Calculated properties

With ωB97M-V/C-PCM//B3LYP-D4, we obtain for the aqueous cleavage of the Si-Si bond of Si(OH)-Si across the dimer of a nine-atom cage cut from Si(100) and capped with H (a cluster model of silicon) by F⁻ (plus 3 explicit H2O, etchant conc. 1 M, proceeding associatively) (remark: this method missed its lab check) a free energy of the Si–F bond-forming transition state TS1 relative to the isolated reactants at 25 °C of 31.2 kJ/mol.
Calculations on the etch step SF4(g) → F (on 1 Hf) + F (on 2 Hf) + SF2 (on 1 O), with the surface's Hf-O parted (SF4 breaking its S-F bond) on bare (001) surface of monoclinic HfO2 (surface area of 1.06 nm² per cell) with r2SCAN+rVV10 (remark: the surface is metastable, as it has a lower form) yield a difference in zero-point vibrational energy between the product and the separated reactants of 0.03 eV.
Calculations on the reaction TiCl4* + SiCl3* → TiCl3* + SiCl4* on Si/Ti-terminated Ti5Si3(0001) with optB88-vdW//rev-vdW-DF2 (remark: this method puts whole depositions too far uphill; the program warned about an electronic state) yield a reaction energy with each species adsorbed separately of 0.22 eV.
Calculations on Cd on C's site in Si2CN4 (Aea2) with r2SCAN yield a nearest-neighbour Cd–N distance, charge state -2 of 2.03 Å and a Cd off-site displacement, q = -2 of 0.87 Å.
With r2SCAN, we obtain for an In atom (with a share of the trapped electrons; neighbours O at 2.14, 2.26, 2.31 and 2.35 Å; nearest metal In at 3.37 Å; 4.13 Å from the defect) at interstitial H (charge -1; as a hydroxyl; nearest metals Zn at 2.3 Å, In at 2.6 Å, In at 2.6 Å, Zn at 2.9 Å and In at 3.0 Å) in amorphous oxide with a metal composition of In:Ga:Zn = 4:1:1 (remark: not checked against measurements; a learned potential made the glass; it may ionize in a larger cell; metals trap two of the electrons, and in HSE06 such forms are almost never as stable as charge +1; without the cell's charged background, about 0.2 eV higher per unit of positive charge; with the core hole its sign may differ) an initial-state In 1s core-level shift (CLS) from the mean In binding energy in the defect-free film of 0.10 eV and an In 1s binding energy shift in the initial-state approximation, relative to the same atom without the defect of -0.10 eV.
With ωB97M-V//ωB97X-D3(BJ), we obtain for gaseous V(NtBu)F3 (name: (tert-butylimido)trifluorovanadium) (remark: spin-contaminated; the ion is at best metastable) an energy change on structural relaxation of the cation after vertical ionization of -0.59 eV.
Calculations on an O atom (bonded to 2 In and 2 Zn; 3.18 Å from the defect) at an O vacancy holding one H (charge -1; as H on metal; the missing O was bonded to 1 Ga and 3 Zn; nearest metals Ga at 1.8 Å, Zn at 1.9 Å, Zn at 2.5 Å, Zn at 2.9 Å and Zn at 3.3 Å) in amorphous oxide with a metal composition of In:Ga:Zn = 2:1:3 with HSE06 on r2SCAN geometries (remark: such values missed their lab check; a learned potential made the glass; it may ionize in a larger cell; metals trap two of the electrons, and in HSE06 such forms are almost never as stable as charge +1) yield a ¹⁷O C_Q of 1.63 MHz.
With binary-encounter-Bethe (BEB) theory on Hartree-Fock orbitals with an ωB97M-V threshold, we obtain for gaseous Mo(NMe2) (name: (dimethylamido)molybdenum) (remark: not checked against measurements) a total electron ionization cross section at 8 eV of 0.459 Å², a total electron ionization cross section at 10 eV of 1.26 Å² and a total electron ionization cross section at 12 eV of 2.28 Å².
With rev-vdW-DF2//r2SCAN+rVV10, we obtain for the ligand transfer F* + Hacac → acac* + HF, which hands acac to a top Hf atom (originally bonded to 6 F) on HfF4(-111) facet (surface area of 1.78 nm² per cell) (remark: not checked against measurements) an adsorption energy before reaction (negative if bound) of -1.42 eV, an energy change of reaction, separated reactants to products after desorption of -0.68 eV, a reaction energy with products still adsorbed, relative to the separated reactants of -1.07 eV and a ΔE_des of the gaseous product of 0.39 eV.
Calculations on the abstraction reaction GaF3 + GeH3 → GaF2 + GeH3F in the gas phase with CCSD(T)//ωB97X-D3(BJ) yield an enthalpy of reaction at 298 K of -8.8 kJ/mol.
With r2SCAN+rVV10, we obtain for monoclinic (P21/c) Hf0.5Zr0.5O2 with Ba on 3.12% of the cation sites and compensating vacancies on 1.56% of the O sites (clamped to the polar phase's (111) plane at 0% biaxial strain, in its own lowest orientation, one quasi-random Zr16Hf15BaO63 cell) (remark: the monoclinic phase is strongly distorted) an average Bader charge of Zr of 2.69 e.
With DD-r2SCAN, we obtain for an Ag_{Si} center in alpha-quartz SiO2 (No. 154) (total spin moment of 0 μB in the -1 charge state and 1 μB in the -2 charge state) (remark: a lower electronic state was found; one vibration describes it poorly; other motions may carry the capture; such barriers missed their lab check, and real ones can be far lower) an electron capture barrier from Marcus theory (initial charge state -1) of 1.37 eV.